First-principles data

Crystal  Symmetry  Theory  Remark  Energy relative to the composition-weighted average of RbAgO2 and KAgO2 in their Cmcm forms [meV per atom]
KRbAg2O4  Amm2  DFT-LDA  doubtful: it includes the strain energy of another functional's geometry  5.765